Simulation summary

Be₄Au₃Pd (Im-3m) was studied in r2SCAN, where its net spin moment equals 0.00 μ_B/atom.
Within HSE06+D3, InOBr (Pmmn) is found to have a net spin moment of 0.00 μ_B/atom.
Mg4Te3Se (P-4m2) was studied in r2SCAN+rVV10, where its net spin moment equals 0.00 μ_B/atom.
Ga₅Zn₃La₂ (P-4m2) was studied in PBEsol, where its net spin moment equals 0.00 μ_B/atom.
PtBe₂S₃ (P-4m2) was studied in HSE06, where its net spin moment equals 0.00 μ_B/atom.
Within r2SCAN, Sn₂Ca₅Ge₂Te₃ (P4/mmm) is found to have a net spin moment of 0.00 μ_B/atom.
TaGaZn₂N₄ (I-4) was studied in r2SCAN, where its net spin moment equals 0.00 μ_B/atom.
LuB (P6/mmm) was studied in r2SCAN+rVV10, where its net spin moment equals 0.00 μ_B/atom.
PtSi2As2 (P21/c) was studied in r2SCAN+rVV10, where its net spin moment equals 0.00 μ_B/atom.
Within r2SCAN+U, PuCu₂O₄ (I4₁/a) is found to have a net spin moment of 0.00 μ_B/atom.
MgBiLaSiO₆ (P2₁) was studied in HSE06, where its net spin moment equals 0.00 μ_B/atom.
Within r2SCAN, Cu₅Te₄ (P3m1) is found to have a net spin moment of 0.00 μ_B/atom.
Ga₂BaLiNaO₂N₂ (P2/m) was studied in LDA, where its net spin moment equals 0.00 μ_B/atom.
Within PBEsol, AlW (P4/nmm) is found to have a net spin moment of 0.00 μ_B/atom.
WIrO₆ (R-3) was studied in r2SCAN+U, where its net spin moment equals 0.00 μ_B/atom.
Within r2SCAN, GaBe₂C (P-3m1) is found to have a net spin moment of 0.00 μ_B/atom.